DFT results

- BaCaAu2As2 (space group P-3m1): optB88-vdW (remark: doubtful: it includes the strain energy of another functional's geometry) formation energy per atom -0.93 eV/atom
- Lu6IrO12 (space group R-3): mBEEF (remark: doubtful: it includes the strain energy of another functional's geometry) formation energy per atom -3.19 eV/atom
- Fe2NiTe2 (space group Ibam): rVV10 formation energy per atom 0.04 eV/atom
- Ti4WMn5 (space group P4/mmm): DFT (r2SCAN) (remark: doubtful: it includes the strain energy of another functional's geometry) formation energy per atom -0.08 eV/atom
- Li2ReBr6 (space group P-31m): DFT (PBEsol) (remark: not the ground state; doubtful: it includes the strain energy of another functional's geometry) formation energy per atom -1.02 eV/atom
- Cd5ZnO6 (space group C2/m): SevenNet-0 (machine-learned potential) formation energy per atom -1.07 eV/atom
- Mg2NbPd3 (space group P4/mmm): hybrid DFT (HSE06) (remark: doubtful: it includes the strain energy of another functional's geometry) formation energy per atom -0.67 eV/atom
- LaRhSb2 (space group P4/nmm): rev-vdW-DF2 (remark: doubtful: it includes the strain energy of another functional's geometry) formation energy per atom -0.76 eV/atom
- BaRh2Sb (space group R-3m): DFT (r2SCAN) formation energy per atom -0.62 eV/atom
- Ru3RhCo3 (space group R3m): DFT (r2SCAN) (remark: doubtful) formation energy per atom 0.16 eV/atom
- Sn6SiO8 (space group F-43m): SevenNet-0 (machine-learned potential) formation energy per atom -1.62 eV/atom
- MgPb7Se8 (space group C2/m): hybrid DFT (HSE06) formation energy per atom -0.69 eV/atom
- Na2Ta2SeS3 (space group P3m1): PET-OMAD-S (machine-learned potential) formation energy per atom -1.19 eV/atom
- TaSe2 (space group C2/m): DFT (LDA) (remark: doubtful: it includes the strain energy of another functional's geometry) formation energy per atom -0.81 eV/atom
- La2Pd2Pt2AgGa3 (space group I2_12_12_1): DFT (r2SCAN) (remark: doubtful: it includes the strain energy of another functional's geometry) formation energy per atom -0.87 eV/atom
- Ga8Sb7P (space group P3m1): DFT (PBEsol) formation energy per atom -0.12 eV/atom
- Au2AgZn4 (space group R-3m): r2SCAN+SOC formation energy per atom -0.18 eV/atom
- Ag2CdGeS4 (space group Pna2_1): PET-OMat-S (machine-learned potential) formation energy per atom -0.36 eV/atom
- ScTa2Ru (space group Immm): r2SCAN+SOC formation energy per atom -0.28 eV/atom
- PdAg8 (space group I4/mmm): DFT (PBEsol) formation energy per atom -0.03 eV/atom
- Ti6TaMoCu4 (space group I4/mmm): vdW-DF3-opt2 formation energy per atom -0.06 eV/atom
- YbPd4Pt (space group Cmmm): DFT (PBEsol) (remark: doubtful: two programs disagree under PBEsol) formation energy per atom -0.47 eV/atom
- Ir4CuPd3 (space group C222): PET-OMat-S (machine-learned potential) formation energy per atom 0.12 eV/atom
- MgIn6Sn2 (space group P-3m1): DFT (LDA) formation energy per atom -0.01 eV/atom
- Mn2GeBr6 (space group C2/m), 2D slab, 1 ML: rMS-RPBEl (remark: doubtful: it includes the strain energy of another functional's geometry) formation energy per atom -0.80 eV/atom
- CaLa2Ni4Ga2 (space group C2/m): N12 (remark: doubtful: it includes the strain energy of another functional's geometry) formation energy per atom -0.49 eV/atom
- HfTa4N4 (space group I4/m): SG4 formation energy per atom -1.13 eV/atom
- BiSb2GaTe6 (space group Cm), 2D slab, 1 ML: r2SCAN+D3(BJ)-ATM formation energy per atom -0.13 eV/atom
- Zr6N6Te2S (space group P-31m): hybrid DFT (HSE06) formation energy per atom -1.63 eV/atom
- BaYAgSSe2 (space group Cmcm): hybrid DFT (HSE06) formation energy per atom -1.81 eV/atom
- W4Se5Te3 (space group Cm): MACE-MPA-0+D3(BJ) (machine-learned potential) formation energy per atom -0.40 eV/atom
- YSeF (yttrium selenide fluoride) (space group P6_3/mmc): DFT (PBEsol) formation energy per atom -2.88 eV/atom